Compound  Symmetry  Theory  Result
LuAg(CO3)2  C2/c, #15  HSE06  calculated Eg^dir 4.92 eV; calculated electronic band gap Eg with SOC included 4.87 eV
NiPtGe2  Pmc21  r²SCAN  mean imaginary part of the interband dielectric function from 800 to 2500 nm 34
Hf3Ni2Cu  Cmmm, #65  r²SCAN  calculated electronic band gap Eg with SOC included 0.00 eV
LaNiRhGe2  P4/nmm, #129  r²SCAN  interband contribution to ε2 at 0.5 eV 50; interband contribution to ε2 at 0.75 eV 54; interband contribution to ε2 at 1 eV 35; interband contribution to ε2 at 1.25 eV 26; interband contribution to ε2 at 1.5 eV 18; interband contribution to ε2 at 2 eV 18